First-principles data

Crystal  Symmetry  System  Functional  Remark  Result
monoclinic-phase HfO₂(-111) without adsorbates  -  one impact of a neutral 25 eV Ar atom, incident along the normal, aimed at a point 0.1 Å from the highest atom, which is O, on a line that passes 0.10 Å from O at the top and 1.82 Å from Hf 0.9 Å below the top, slab at 0 K, depths below the host's highest atom, negative above it  r²SCAN molecular dynamics  one trajectory, not a mean  total kinetic energy of the slab atoms after 1.2 fs 0.00 eV; total kinetic energy of the slab atoms after 7.1 fs 0.00 eV; total kinetic energy of the slab atoms after 13.1 fs 0.07 eV; total kinetic energy of the slab atoms after 19.7 fs 2.65 eV; total kinetic energy of the slab atoms after 21.3 fs 4.37 eV; total kinetic energy of the slab atoms after 35.2 fs 9.72 eV
SiBrI₃(ads) → SiI₃(ads) + Br(ads) on Si-terminated TaSi₂(10-12)  -  -  rev-vdW-DF2  this method missed its lab check; further bonds break past the saddle  activation energy (E_a) relative to the adsorbed reactant state 0.10 eV; energy of the activated complex relative to the reactant in the gas phase -0.67 eV
Pca2₁ ZrO₂ with 6.25% Sn on the cation sites  -  fully relaxed Zr₃₀Sn₂O₆₄ supercell, one special quasi-random structure  HSE  not checked against measurements  calculated E_g (counting any defect levels) 5.4 eV
a-InGaO (In:Ga = 2:1)  -  O atom (bonded to 3 In at 2.08 to 2.26 Å), defect-free quenched configuration #2  LAK on r²SCAN geometries  such values missed their lab check; a learned potential made the glass  ¹⁷O QCC (C_Q) 4.92 MHz
5-atom Ru cluster on the Cu(100) surface  -  most stable cluster geometry obtained, surface reaction not included  GGA-PBEsol  the same calculation in r2SCAN+rVV10 missed its lab check; the program warned about an electronic state; its magnetic state differs between methods  cluster binding energy per atom vs. separated adatoms on the surface (positive = bound) 1.45 eV; detachment energy of one atom to an isolated adatom 1.24 eV; energy per atom relative to the bulk metal 1.80 eV; average energy per atom needed to remove all atoms of the cluster from the surface to vacuum as free atoms 5.97 eV; dissociation energy into adsorbed 3-atom and 2-atom clusters 2.63 eV
free-standing (011) slab of nonpolar orthorhombic (Pbcn) Hf₀.₅Zr₀.₅O₂ with 7 cation layers  -  indexed with a = 4.9 Å, b = 5.7 Å, c = 5.2 Å, alternating Hf/Zr layers, no adsorbates  r²SCAN+rVV10  not checked against measurements  layer-averaged bond length for cation layer 7 (layer 1 at the face with the higher vacuum level) 2.023 angstrom
Ni(CH₂CHCH₂)(CH₂CCH₂) adsorbed at the Ni-terminated (100) face of δ-Ni₂Si, with axes b < a < c  -  -  rev-vdW-DF2  -  closest Ni(ads)–Si(surf) contact 2.30 angstrom; shortest bond from adsorbate Ni to surface Ni 2.56 angstrom; closest C(ads)–Ni(surf) contact 2.00 angstrom; longest C–C bond in the adsorbed species 1.47 angstrom; r_max(Ni–C), adsorbate-internal bonds 2.01 angstrom
anatase TiO₂ supercell of 8 formula units with 1 Ga and 1 Ta substituting for Ti  -  lowest-energy configuration found, zero stress  LDA  the same calculation in r2SCAN+rVV10 missed its lab check; these methods wrongly put other TiO2 phases below rutile  total-energy difference (this phase minus rutile) -20.7 meV per formula unit
amorphous SiO2 with 4.1 OH per nm²  -  band of the antisymmetric deformation of CH3 bonded to C (mixed with the scissor of CH2 bonded to C and N; 4 modes per cell) at the reacting site after the step O-H* + O-Hf(NEtMe)3* → (O)2Hf(NEtMe)2* + HNEtMe (earlier: Hf(NEtMe)4 binds at O-H and loses NEtMe as HNEtMe), 1.5 nm² cell  r²SCAN+rVV10  not checked against measurements; one small patch, and a learned potential made the glass; the product may have lower forms  IR intensity per cell with the field normal to the surface 4.7 km/mol
H₂ on Ni/Si-terminated NiSi(111) with 2.6 preadsorbed Si atoms per nm²  -  periodic surface cell of 1.16 square nanometres  rev-vdW-DF2  -  internal H-H bond length of the adsorbate 0.75 angstrom
gas-phase dissociative ionization e⁻ + Si(vinyl)3 → Si(vinyl)2⁺ + C2H3 + 2 e⁻  -  -  CCSD(T)//ωB97X-D3(BJ)  not checked against measurements  thermochemical threshold at 0 K 10.72 eV
the gas-phase dissociative electron attachment e⁻ + Ta(NtBu)Br3 → TaBr3 + NtBu⁻  -  -  r²SCAN-D4//ωB97X-D3(BJ)  not checked against measurements; a ground state's spin is unsure  thermochemical threshold at 0 K 5.98 eV
4H-silicon carbide  -  C self-interstitial, 4H polytype, charge +1, spin 1/2, about C1 symmetry, nucleus: C with 4 Si at 1.84 to 1.89 Å, 2.79 Å from the atom with the most spin  HSE  -  ¹³C hyperfine A-tensor eigenvalue closest to zero 17.7 MHz; intermediate-magnitude principal value of the ¹³C hyperfine tensor 17.8 MHz; largest-magnitude principal value of the ¹³C hyperfine tensor 28.9 MHz; core spin-polarisation contribution to the ¹³C Fermi contact term -3.40 MHz
clean Al(111) surface  -  surface Al atom (bonded to 6 Al, and to Cl of the adsorbate; 0.4 Å above the adsorbate-free surface's top heavy atom) beside reacted SiCl4 (split into Cl3Si (on Al) and Cl (on Al)), θ = 0.91 nm⁻²  RPBE ΔSCF on r²SCAN+rVV10 geometries  its lab check passed, but had no case like this; other products may be lower  Al 2p3/2 binding energy (referenced to the Fermi level, calibrated to one measured line) 73.02 eV; Al 2p3/2 core-level shift with respect to the substrate line 0.38 eV
InGaZnO₄ (IGZO)  P2/m, monoclinic  In vacancy defect neighboring a Ga antisite on the Zn site, cations ordered, energetically most favourable configuration at each charge  HSE  not checked against measurements  lowest of the three principal elastic dipole components, charge -2, Fermi level pinned to the VBM (positive = lattice dilation) -3.4 eV; intermediate principal value of the force dipole tensor (elastic dipole, positive for dilation of the crystal) in the -2 charge state, E_F at the valence band top -0.5 eV; P_max(q = -2, E_F = E_VBM), largest eigenvalue of the elastic dipole tensor (positive = expansion) 0.1 eV
Ta substituting for W in an isolated 2H-WSe₂ monolayer biaxially stretched by 2%  -  -  HSE  such sites, shapes and spins missed their lab check  nearest-neighbor Ta–Se distance in charge state +1 2.57 angstrom; Q_B(Ta) at q = +1 1.70 e; net spin magnetic moment (q = 0) 1 μB; nearest-neighbor Ta–Se distance in charge state 0 2.55 angstrom; Q_B(Ta) at q = 0 1.69 e; net spin magnetic moment (q = -1) 0.0 μB
gaseous CaI2  -  -  PBE0-D3(BJ)  -  total dipole moment 0.01 D; orbital energy of the HOMO -7.37 eV; calculated HOMO-LUMO separation 5.08 eV; zero-point vibrational correction 2.9 kJ/mol; standard-state entropy at 298 K 319 J/(mol K); harmonic frequency of the mode with the highest IR intensity 313 1/cm
perovskite SrTiO3 with 1 Zn for Ti and 2 Nb for Ti in 8 formula units  -  lowest arrangement found, stress-free, space group P1  r²SCAN+rVV10  not checked against measurements; functionals give different space groups  effective coordination number (ECN) of zinc 6; largest zinc shift from the ideal position 0.02 angstrom; average Nb–ligand bond length 1.973 angstrom; length of the shortest bond to any niobium atom 1.919 angstrom; effective coordination number (ECN) of niobium 5.9; largest niobium shift from the ideal position 0.03 angstrom
the reaction Al(CH3)3I* → Al(CH3)2I* + CH3* on Al/Sc-terminated Al3Sc(111)  -  -  harmonic transition-state theory on rev-vdW-DF2  this method missed its lab check on barriers; an adsorbate has partly split; no saddle, as the path falls straight to the products  log10 k_f(200 °C) in s⁻¹ 7.0; log10 k_f(300 °C) in s⁻¹ 7.9; log10 k_f(400 °C) in s⁻¹ 8.5
CF₃C(O)CC(CF₃)O* → CC(CF₃)O* + CF₃CO* on Ir(111)  -  -  r²SCAN+rVV10//rev-vdW-DF2  not checked against measurements  reaction energy with each species adsorbed separately -0.28 eV
bare Ru(0001)  -  Cl atom (bonded to Mo, and to 2 Ru of the surface; one of 2 alike) of intact adsorbed MoCl5, coverage 0.99 per nm²  r²SCAN on r²SCAN+rVV10 geometries  -  ground-state q_Bader(Cl) -0.49 e; Bader charge on Cl in the core-hole state, including the charge of the hole -0.03 e; adsorbate Bader electron gain in the core-hole state (overstates charge transfer) 0.67
cyclo[CH(SiCl₃)CHCHCHCH](a) → cyclo[CH(SiCl₂)CHCHCHCH](a) + Cl(a) step on a Mo₃Si(110) slab with Si termination  -  -  rev-vdW-DF2  not checked against measurements  reaction energy with each species adsorbed separately -1.55 eV
the Σ3 (552)/(112)[1-10] asymmetric tilt grain boundary in bcc Mo  -  -  PBEsol + Landauer transport  the same calculation in r2SCAN missed its lab check  specific resistance (resistance × area) 0.842 fΩ m²; R̄ (incident from (552) grain) 50.8 %; R̄ (incident from (112) grain) 51.1 %; areal Landauer conductance 0.6055 ×10¹⁵ S/m²
elementary step CCCC* → 2C2* on silicon-terminated IrSi(011) (indexed with b < a < c)  -  -  rev-vdW-DF2  -  TS bond distance of the cleaving C–C bond 2.21 angstrom; magnitude of the imaginary vibrational wavenumber at the saddle point, slab kept rigid 429 1/cm; q_Bader(ads) at the TS -2.03 e; zero-point energy contribution to the forward activation barrier -0.07 eV